Simulation summary

At the PBEsol + Boltzmann transport with a constant mean free path level, Lu5Ir2 (C2/c) (r2SCAN structure, axes b < c < a) (remark: not checked against measurements) shows a transverse ordinary magnetoresistance Δρ/ρ0 (three-axis mean, B × mean free path = 100 T·nm) of 4.4 %, a transverse ordinary magnetoresistance Δρ/ρ0 (three-axis mean, B × mean free path = 1000 T·nm) of 84 %, a longitudinal orbital MR (three-axis average, field × mean free path = 100 T nm) of 2.2 % and a longitudinal orbital MR (three-axis average, field × mean free path = 1000 T nm) of 37 %.
According to HSE06 + Boltzmann transport with a constant mean free path, HfBe2 (P6/mmm, hexagonal) (geometry optimized at the r²SCAN level) (remark: not checked against measurements; the lattice has imaginary phonons at 295 K in one or more functionals) has a transverse ordinary magnetoresistance Δρ/ρ0 (three-axis mean, B × mean free path = 100 T·nm) of 0.15 %, a transverse ordinary magnetoresistance Δρ/ρ0 (three-axis mean, B × mean free path = 1000 T·nm) of 7.8 %, a longitudinal orbital MR (three-axis average, field × mean free path = 100 T nm) of 0.055 % and a longitudinal orbital MR (three-axis average, field × mean free path = 1000 T nm) of 2.2 %.
At the r2SCAN + Boltzmann transport with a constant mean free path level, Ca2InN (Cmcm, orthorhombic) (r²SCAN meta-GGA geometry, axes labelled b, c, a from longest to shortest) (remark: not checked against measurements) shows a transverse ordinary magnetoresistance Δρ/ρ0 (three-axis mean, B × mean free path = 100 T·nm) of 1.6 %, a transverse ordinary magnetoresistance Δρ/ρ0 (three-axis mean, B × mean free path = 1000 T·nm) of 63 %, a longitudinal orbital MR (three-axis average, field × mean free path = 100 T nm) of 0.40 % and a longitudinal orbital MR (three-axis average, field × mean free path = 1000 T nm) of 14 %.
According to LAK + Boltzmann transport with a constant mean free path, half-Heusler MgCuBi (geometry optimized at the r²SCAN level) (remark: not checked against measurements) has a transverse ordinary magnetoresistance Δρ/ρ0 (three-axis mean, B × mean free path = 100 T·nm) of 1.8 %, a transverse ordinary magnetoresistance Δρ/ρ0 (three-axis mean, B × mean free path = 1000 T·nm) of 64 %, a longitudinal orbital MR (three-axis average, field × mean free path = 100 T nm) of 1.4 % and a longitudinal orbital MR (three-axis average, field × mean free path = 1000 T nm) of 22 %.
According to HSE06 + Boltzmann transport with a constant mean free path, YPtIn (P-62m, hexagonal) (geometry optimized at the r²SCAN level) (remark: not checked against measurements) has a transverse ordinary magnetoresistance Δρ/ρ0 (three-axis mean, B × mean free path = 100 T·nm) of 2.5 %, a transverse ordinary magnetoresistance Δρ/ρ0 (three-axis mean, B × mean free path = 1000 T·nm) of 50 %, a longitudinal orbital MR (three-axis average, field × mean free path = 100 T nm) of 1.2 % and a longitudinal orbital MR (three-axis average, field × mean free path = 1000 T nm) of 18 %.
At the r2SCAN + Boltzmann transport with a constant mean free path level, Zr2Au (I4/mmm) (r2SCAN structure) (remark: not checked against measurements; the lattice has imaginary phonons at 295 K in one or more functionals) shows a transverse ordinary magnetoresistance Δρ/ρ0 (three-axis mean, B × mean free path = 100 T·nm) of 1.1 %, a transverse ordinary magnetoresistance Δρ/ρ0 (three-axis mean, B × mean free path = 1000 T·nm) of 33 %, a longitudinal orbital MR (three-axis average, field × mean free path = 100 T nm) of 0.72 % and a longitudinal orbital MR (three-axis average, field × mean free path = 1000 T nm) of 16 %.
At the PBEsol + Boltzmann transport with a constant mean free path level, ReCoB (Pnma) (r2SCAN structure, axes b < a < c) (remark: not checked against measurements) shows a transverse ordinary magnetoresistance Δρ/ρ0 (three-axis mean, B × mean free path = 100 T·nm) of 1.8 %, a transverse ordinary magnetoresistance Δρ/ρ0 (three-axis mean, B × mean free path = 1000 T·nm) of 47 %, a longitudinal orbital MR (three-axis average, field × mean free path = 100 T nm) of 0.76 % and a longitudinal orbital MR (three-axis average, field × mean free path = 1000 T nm) of 12 %.
According to r2SCAN + SOC + Boltzmann transport with a constant mean free path, BaPdSb2 (Cmcm, orthorhombic) (r²SCAN meta-GGA geometry, axes labelled b, c, a from longest to shortest) (remark: not checked against measurements; without dispersion, so weakly bound layers or chains may lie too far apart) has a transverse ordinary magnetoresistance Δρ/ρ0 (three-axis mean, B × mean free path = 100 T·nm) of 3.0 %, a transverse ordinary magnetoresistance Δρ/ρ0 (three-axis mean, B × mean free path = 1000 T·nm) of 62 %, a longitudinal orbital MR (three-axis average, field × mean free path = 100 T nm) of 1.3 % and a longitudinal orbital MR (three-axis average, field × mean free path = 1000 T nm) of 22 %.